Computed values

HISS gives Sc₅Si₂Bi (Fmmm) an electronic density of states near the Fermi level (within about 0.4 eV) of 0.759 states/eV per atom.
SevenNet-l3i5 (machine-learned potential) gives LaPrRh6B4 (P6/mmm) an average volume per atom of 13.9 Å^3/atom.
HSE gives the Cs_K defect in KHO (P2₁/c) (1 in 24) (remark: doubtful: the cells may differ in a second way, such as a distortion that only some of them made, so their differences needn't come from the stated change) a calculated width of the largest electronic gap close to E_F of 5.394 eV and a calculated gap between the highest occupied and lowest unoccupied levels of 5.394 eV.
PBEsol+SOC gives the NdTiGe(001) surface (P4/nmm) (7.8 Å film) (remark: doubtful: the run may have ended in a false, metastable or unconverged electronic or spin state) a magnetization M of 1.13 μB/atom.
r2SCAN+SOC predicts that the Zr₃TiAs₄(11-20) surface (P3m1) (5.6 Å film) has a workfunction of 4.10 eV.
HSE gives Hf4Ni3P8 (P-4m2) an elastic tensor component C33 of 238.7 GPa, an elastic tensor component C44 of 94.08 GPa and a Poisson's ratio (Voigt–Reuss–Hill average) of 0.285.
r2SCAN+D3(BJ)-ATM gives BaMgTe₂O₇ (Ama2) a calculated width of the largest electronic gap close to E_F of 2.860 eV and a calculated gap between the highest occupied and lowest unoccupied levels of 2.860 eV.
r²SCAN gives the TaRuAu(110) surface (I4mm) (11.7 Å film) a surface energy per unit area of 2.06 J/m².
mBEEF predicts that CaAs₂ (Pnma) (remark: doubtful: it includes the strain energy of another functional's geometry) has an enthalpy of formation of -0.82 eV atom⁻¹.
HISS gives the LaSb₂(010) surface (P2₁/c) (14.5 Å film) a calculated bandgap energy of 0.00 eV. Experimentally, bulk LaSb2 (Cmce) has a band gap of 0 eV (a metal, no gap).
r²SCAN gives the B₄PAs₂Sb(11-20) surface (R3m) (3.4 Å film) an electron affinity of 4.09 eV.
r²SCAN gives Hf₄MnRh₃ (P4/mmm) an electronic density of states near the Fermi level (within about 0.2 eV) of 0.575 states/eV per atom, an isotropic shear modulus μ (Hill approximation) of 56.66 GPa, an E_Hill of 154.3 GPa, an elastic tensor component C11 of 239.7 GPa, an elastic tensor component C12 of 177.2 GPa and an elastic tensor component C13 of 136.1 GPa.